Computed values

With LDA, we obtain for K3Ba6Bi2SbO3 (#12) (remark: doubtful: it includes the strain energy of another functional's geometry) an E_form of -1.74 eV per atom.
With HSE06+D3(BJ), we obtain for a germanium atom occupying a nitrogen lattice site in PNF2 (#36) (1/8 substitution) a substitutional energy of 3.86 eV.
With LDA, we obtain for rock-salt ScN a density of states N(E) averaged over approximately E_F ± 0.4 eV of 0.044 states/eV per atom.
With r2SCAN+D3(BJ), we obtain for a neutral Se-on-Sn antisite in HfSn2Se6 (P-3m1) (36-atom cell) a mean radial displacement of the defect's first coordination shell (positive outward) of -0.020 angstrom and a maximum change in position of a host atom of 0.022 angstrom.